Simulation summary

Compound	Symmetry	System	Functional	Remark	Result
wurtzite ZnO	P63mc	In on Zn's site next to a vacancy of Zn, in its lowest form at each charge	HSE06	not checked against measurements	change in charged-state formation energy at EF = VBM, q = +1, hydrostatic ΔV/V = -1.5% 142 meV; change in charged-state formation energy at EF = VBM, q = +1, hydrostatic ΔV/V = +1.5% -160 meV; ΔE_form (-2% biaxial strain, (001) plane, q = +1, EF at VBM) 265 meV; ΔE_form (+2% biaxial strain, (001) plane, q = +1, EF at VBM) -390 meV; change in defect formation energy at -1% strain under uniaxial stress along [100] for charge state +1, most favorable orientation, Fermi level at the VBM 58 meV; change in defect formation energy at +1% strain under uniaxial stress along [100] for charge state +1, most favorable orientation, Fermi level at the VBM -36 meV
AlSb (F-43m) with Be on 3.12% of the Al sites (5.4×10²⁰ cm⁻³)	-	periodic array of neutral dopants, at the undoped r2SCAN+rVV10 lattice, no spin-orbit coupling	TASK on r²SCAN geometries	the same calculation in HSE06 missed its lab check	calculated Eg(doped) − Eg(undoped), taken between host-like band edges -0.025 eV